RPBE on rescaled r²SCAN geometries predicts that an unsupported (0001) film with a thickness of 2.99 nm, made of Ru (elemental ruthenium) (P63/mmc, #194) (14 layers of atoms, upper face decorated with ordered oxygen adatoms (7.9 nm⁻²), J ∥ [11-20], T = 300 K) (remark: not checked against measurements; a slightly lower magnetic state may exist) has a ballistic Landauer conductance per width of 49.4 G₀/nm, an area-specific ballistic conductance G_bal/A of 1.27 ×10¹⁵ S/m², an area-normalized ballistic conductance relative to bulk of 0.885, a conductivity relative to bulk at the same constant relaxation time of 0.682 and a ballistic conductance ratio G/G_clean (same crystallographic direction) of 0.858.
PBEsol on rescaled r²SCAN geometries gives an unsupported (100) film with a thickness of 3.13 nm, made of RuAl (ruthenium monoaluminide) (Pm-3m, #221) (21 atomic layers, Al-terminated on both sides, T = 300 K, transport along [011]) (remark: not checked against measurements) a ballistic Landauer conductance per width of 46.2 G₀/nm, an area-specific ballistic conductance G_bal/A of 1.15 ×10¹⁵ S/m², an area-normalized ballistic conductance relative to bulk of 0.836 and a conductivity relative to bulk at the same constant relaxation time of 0.824.
RPBE on rescaled r²SCAN geometries gives a free-standing 0.46 nm thick (112) film of Al3Ti (I4/mmm) (D022 structure, 2 atomic layers, 300 K, current along [1-10]) (remark: not checked against measurements; functionals differ widely on its moments) a ballistic conductance per width G/W at -0.2 eV relative to the Fermi level of 4.13 G₀/nm, a ballistic conductance per width G/W at -0.1 eV relative to the Fermi level of 2.61 G₀/nm, a ballistic conductance per width G/W at +0.1 eV relative to the Fermi level of 2.39 G₀/nm and a ballistic conductance per width G/W at +0.2 eV relative to the Fermi level of 2.40 G₀/nm.
PBEsol on rescaled r²SCAN geometries gives an unsupported (100) film with a thickness of 0.69 nm, made of NbAs (niobium monoarsenide) (I41md, #109) (d = 4 ML, current parallel to [001], T = 300 K) (remark: not checked against measurements; a slightly lower magnetic state may exist) a ballistic conductance per width G/W at -0.2 eV relative to the Fermi level of 0.919 G₀/nm, a ballistic conductance per width G/W at -0.1 eV relative to the Fermi level of 1.44 G₀/nm, a ballistic conductance per width G/W at +0.1 eV relative to the Fermi level of 2.38 G₀/nm and a ballistic conductance per width G/W at +0.2 eV relative to the Fermi level of 2.64 G₀/nm.
r²SCAN gives a free-standing 0.67 nm thick (110) film of Mo (Im-3m) (3 atomic layers, 300 K, current along [1-1-1]) (remark: not checked against measurements) a ballistic Landauer conductance per width of 13.4 G₀/nm, an area-specific ballistic conductance G_bal/A of 1.56 ×10¹⁵ S/m², an area-normalized ballistic conductance relative to bulk of 1.29 and a conductivity relative to bulk at the same constant relaxation time of 1.06.
r²SCAN predicts that an unsupported (100) film with a thickness of 0.72 nm, made of NiAl (nickel monoaluminide) (Pm-3m, #221) (5-atomic-layer slab, Al termination on both surfaces, ordered H overlayer adsorbed on the upper one at a coverage of 6.1 atoms/nm², 300 K, current ∥ [011]) (remark: not checked against measurements) has a ballistic conductance per width G/W at -0.2 eV relative to the Fermi level of 7.82 G₀/nm, a ballistic conductance per width G/W at -0.1 eV relative to the Fermi level of 7.58 G₀/nm, a ballistic conductance per width G/W at +0.1 eV relative to the Fermi level of 8.47 G₀/nm and a ballistic conductance per width G/W at +0.2 eV relative to the Fermi level of 8.57 G₀/nm.
PBEsol on rescaled r²SCAN geometries gives an unsupported (110) film with a thickness of 1.75 nm, made of Rh (elemental rhodium) (Fm-3m, #225) (d = 13 ML, current parallel to [1-10], T = 300 K) (remark: not checked against measurements; functionals differ widely on its moments) a ballistic conductance per width G/W at -0.2 eV relative to the Fermi level of 37.1 G₀/nm, a ballistic conductance per width G/W at -0.1 eV relative to the Fermi level of 38.6 G₀/nm, a ballistic conductance per width G/W at +0.1 eV relative to the Fermi level of 38.1 G₀/nm and a ballistic conductance per width G/W at +0.2 eV relative to the Fermi level of 41.2 G₀/nm.
PBEsol on rescaled r²SCAN geometries predicts that an unsupported (111) film with a thickness of 0.71 nm, made of Al3Sc (scandium trialuminide) (Pm-3m, #221) (3 layers of atoms, upper face decorated with ordered nitrogen adatoms (3.5 nm⁻²), J ∥ [10-1], T = 300 K) (remark: not checked against measurements) has a ballistic Landauer conductance per width of 3.78 G₀/nm, an area-specific ballistic conductance G_bal/A of 0.415 ×10¹⁵ S/m², an area-normalized ballistic conductance relative to bulk of 0.720, a conductivity relative to bulk at the same constant relaxation time of 0.314 and a ballistic conductance ratio G/G_clean (same crystallographic direction) of 1.25.
r²SCAN predicts that a free-standing 0.78 nm thick (001) film of MoSi2 (I4/mmm) (6 atomic layers, both faces Si-terminated and cut 1.29 Å above the next Mo layer, with 9.7 Cl atoms/nm² adsorbed in an ordered layer on the top face, 300 K, current along [010]) (remark: not checked against measurements; the adsorbed atoms are so close that they probably repel and overlap) has a ballistic Landauer conductance per width of 5.01 G₀/nm, an area-specific ballistic conductance G_bal/A of 0.497 ×10¹⁵ S/m², an area-normalized ballistic conductance relative to bulk of 4.59 and a conductivity relative to bulk at the same constant relaxation time of 3.19.
RPBE on rescaled r²SCAN geometries gives an unsupported (110) film with a thickness of 0.63 nm, made of RhAl (rhodium aluminide) (Pm-3m, #221) (3 layers of atoms, upper face decorated with ordered oxygen adatoms (8 nm⁻²), J ∥ [001], T = 300 K) (remark: not checked against measurements) a ballistic conductance per width G/W at -0.2 eV relative to the Fermi level of 6.16 G₀/nm, a ballistic conductance per width G/W at -0.1 eV relative to the Fermi level of 5.63 G₀/nm, a ballistic conductance per width G/W at +0.1 eV relative to the Fermi level of 5.59 G₀/nm and a ballistic conductance per width G/W at +0.2 eV relative to the Fermi level of 5.78 G₀/nm.
RPBE on rescaled r²SCAN geometries predicts that an unsupported (101) film with a thickness of 3 nm, made of CuAl2 (copper dialuminide) (I4/mcm, #140) (48 atomic planes, Al termination top and bottom, bulk-truncated d12(Al–Cu) = 0.34 Å, 300 K, I ∥ [1-1-1]) (remark: not checked against measurements) has a ballistic Landauer conductance per width of 22.3 G₀/nm, an area-specific ballistic conductance G_bal/A of 0.565 ×10¹⁵ S/m², an area-normalized ballistic conductance relative to bulk of 0.582 and a conductivity relative to bulk at the same constant relaxation time of 0.378.
r²SCAN gives a free-standing 1.86 nm thick (111) film of Cu (Fm-3m) (9 atomic layers, with 9 H atoms/nm² adsorbed in an ordered layer on the top face, 300 K, current along [10-1]) (remark: not checked against measurements) a ballistic Landauer conductance per width of 19.0 G₀/nm, an area-specific ballistic conductance G_bal/A of 0.792 ×10¹⁵ S/m², an area-normalized ballistic conductance relative to bulk of 0.674, a conductivity relative to bulk at the same constant relaxation time of 0.498 and a ballistic conductance ratio G/G_clean (same crystallographic direction) of 0.668.
r²SCAN predicts that an unsupported (0001) film with a thickness of 0.22 nm, made of NbSi2 (niobium disilicide) (P6222, #180) (1 monolayer, 300 K, transport along [10-10]) (remark: not checked against measurements; magnetic here, unlike the bulk, perhaps spuriously; another spin state competes) has a ballistic conductance per width G/W at -0.2 eV relative to the Fermi level of 4.39 G₀/nm, a ballistic conductance per width G/W at -0.1 eV relative to the Fermi level of 4.69 G₀/nm, a ballistic conductance per width G/W at +0.1 eV relative to the Fermi level of 5.12 G₀/nm and a ballistic conductance per width G/W at +0.2 eV relative to the Fermi level of 5.43 G₀/nm.
PBEsol + non-self-consistent spin-orbit coupling on rescaled r²SCAN geometries predicts that an unsupported (100) film with a thickness of 1.16 nm, made of Ir (iridium) (Fm-3m, #225) (6 layers of atoms, upper face decorated with ordered chlorine adatoms (6.7 nm⁻²), J ∥ [001], T = 300 K) (remark: not checked against measurements) has a ballistic Landauer conductance per width of 17.6 G₀/nm, an area-specific ballistic conductance G_bal/A of 1.19 ×10¹⁵ S/m², an area-normalized ballistic conductance relative to bulk of 0.609, a conductivity relative to bulk at the same constant relaxation time of 0.368 and a ballistic conductance ratio G/G_clean (same crystallographic direction) of 0.778.
r²SCAN gives an unsupported (111) film with a thickness of 0.61 nm, made of CoSi2 (cobalt disilicide) (Fm-3m, #225) (conduction along [10-1] at 300 K, slab of 6 atomic layers cleaved to leave Si 0.77 Å above the underlying Co plane on each face, ordered array of 8.2 N adatoms per nm² on the upper face) (remark: not checked against measurements; the adsorbed layer is unstable against desorbing as molecules) a ballistic Landauer conductance per width of 5.11 G₀/nm, an area-specific ballistic conductance G_bal/A of 0.645 ×10¹⁵ S/m², an area-normalized ballistic conductance relative to bulk of 0.808, a conductivity relative to bulk at the same constant relaxation time of 0.409 and a ballistic conductance ratio G/G_clean (same crystallographic direction) of 0.607.
r²SCAN predicts that an unsupported (110) film with a thickness of 1.8 nm, made of TiN (titanium(III) nitride) (Fm-3m, #225) (d = 12 ML, current parallel to [001], T = 300 K) (remark: not checked against measurements; magnetic here, unlike the bulk, perhaps spuriously; functionals differ widely on its moments) has a ballistic Landauer conductance per width of 23.2 G₀/nm, an area-specific ballistic conductance G_bal/A of 1.00 ×10¹⁵ S/m², an area-normalized ballistic conductance relative to bulk of 0.889, a conductivity relative to bulk at the same constant relaxation time of 0.737 and a ballistic conductance fraction max(G↑, G↓)/(G↑ + G↓) of 50 %.